Computed values

## In2O3 in the Ia-3 structure with 2.08% substitution of O by H (9.5×10²⁰ cm⁻³), non-SOC calculation, ordered array of neutral impurities, host at its undoped r2SCAN lattice constants
HSE06 on r²SCAN geometries results
remark: not checked against measurements
shift of the valence band edge on doping (aligned at the host's cores): -0.025 eV
spectral weight kept by the valence band edge: 96 %
share of the valence band edge on H: 0.1 %
shift of the conduction band edge on doping (aligned at the host's cores): 0.114 eV
spectral weight kept by the conduction band edge: 93 %
share of the conduction band edge on H: 2.4 %